Compound, System, Theory, Remark, "ε(+1/-1) − E_VBM, 4H-SiC [eV]"
interstitial H near the SiO2/4H-SiC interfaces on both polar faces (model 3), "a-SiO2 on 4H-SiC(0001), Si face, interface 1, 5.0 Å into the SiO2, neighbours 1 O at q = +1, 1 Si at q = -1", r²SCAN, one site in one model; the same calculation in HSE06 missed its lab check, 1.57